{"formula": "Ti2AlC", "sg": "P6_3/mmc", "case": "Re on the Ti site", "xc": "RPBE on r2SCAN geometries", "remark": "not checked against measurements", "dissolution energy of Re with elemental bulk Re and Ti as reference states [eV]": 0.78}